formula  symmetry  system  functional  result
tetragonal Sr2CuZnO4  #123  +1% biaxial strain parallel to (001)  PBEsol+DMFT  largest screened d-shell local moment in the paramagnetic phase 0.652 Bohr magnetons; max. d-shell μ_inst 0.900 Bohr magnetons
tetragonal PdO  #131  -  PBEsol+DMFT  largest screened d-shell local moment in the paramagnetic phase 0.044 Bohr magnetons; max. d-shell μ_inst 0.859 Bohr magnetons; m*/m_band 1.184
monoclinic V3C2N  #12  -  PBEsol+DMFT  largest screened d-shell local moment in the paramagnetic phase 0.201 Bohr magnetons; max. d-shell μ_inst 1.743 Bohr magnetons; m*/m_band 1.276
orthorhombic CoAlF5  #71  -  PBEsol+DMFT  largest screened d-shell local moment in the paramagnetic phase 2.956 Bohr magnetons; max. d-shell μ_inst 2.965 Bohr magnetons
trigonal ordered Zr0.5Ti0.5  #164  2/2 superlattice  PBEsol+DMFT  largest screened d-shell local moment in the paramagnetic phase 0.123 Bohr magnetons; max. d-shell μ_inst 1.661 Bohr magnetons; m*/m_band 1.102
trigonal CuPdAu7  #149  -  PBEsol+DMFT  largest screened d-shell local moment in the paramagnetic phase 0.012 Bohr magnetons; max. d-shell μ_inst 0.603 Bohr magnetons; m*/m_band 1.005
Zr4WCr  P4/mmm  -  PBEsol+DMFT  largest screened d-shell local moment in the paramagnetic phase 3.159 Bohr magnetons; max. d-shell μ_inst 3.495 Bohr magnetons
MnZnO2  P-4m2  -  PBEsol+DMFT  largest screened d-shell local moment in the paramagnetic phase 4.815 Bohr magnetons; max. d-shell μ_inst 4.834 Bohr magnetons
tetragonal ScNi2Al  #123  -  PBEsol+DMFT  largest screened d-shell local moment in the paramagnetic phase 0.071 Bohr magnetons; max. d-shell μ_inst 0.983 Bohr magnetons; m*/m_band 1.169
rhombohedral Mo2Si3C5  #160  uniaxial strain ε = -1.5% along [0001]  PBEsol+DMFT  largest screened d-shell local moment in the paramagnetic phase 0.193 Bohr magnetons; max. d-shell μ_inst 1.750 Bohr magnetons; m*/m_band 1.131
RhZnSn  F-43m  on the lattice of AgZnSn  PBEsol+DMFT  largest screened d-shell local moment in the paramagnetic phase 0.064 Bohr magnetons; max. d-shell μ_inst 1.104 Bohr magnetons; m*/m_band 1.071
CrSnO2  P63/mmc  +0.75% biaxial strain in the (11-20) plane  PBEsol+DMFT  largest screened d-shell local moment in the paramagnetic phase 2.942 Bohr magnetons; max. d-shell μ_inst 3.079 Bohr magnetons
hexagonal WTaRu6  #187  -  PBEsol+DMFT  largest screened d-shell local moment in the paramagnetic phase 0.134 Bohr magnetons; max. d-shell μ_inst 1.545 Bohr magnetons; m*/m_band 1.133
tetragonal RuPt  #123  +6.75% [100]/[001] shear strain  PBEsol+DMFT  largest screened d-shell local moment in the paramagnetic phase 0.261 Bohr magnetons; max. d-shell μ_inst 1.621 Bohr magnetons; m*/m_band 1.208
MoPd2Au2  P-3m1  -  PBEsol+DMFT  largest screened d-shell local moment in the paramagnetic phase 0.174 Bohr magnetons; max. d-shell μ_inst 1.819 Bohr magnetons; m*/m_band 1.113
A15 Ti3Pt  -  -  PBEsol+DMFT  largest screened d-shell local moment in the paramagnetic phase 0.209 Bohr magnetons; max. d-shell μ_inst 1.642 Bohr magnetons; m*/m_band 1.212